Simulation summary

The (11-20) surface of Sc2Pd3Sn2 [R3m] (9.1 Å film) was studied in r²SCAN, where its average nearest-neighbor distance ⟨d_NN⟩ equals 2.704 Å, its film thickness measured between the outermost atomic centers equals 7.109 Å and its closest atom–atom distance equals 2.613 Å. Within r²SCAN, the (11-20) surface of GaAl2As3 [P3m1] (6.0 Å film) is found to have an average nearest-neighbor distance ⟨d_NN⟩ of 2.437 Å, a film thickness measured between the outermost atomic centers of 4.474 Å and a closest atom–atom distance of 2.419 Å.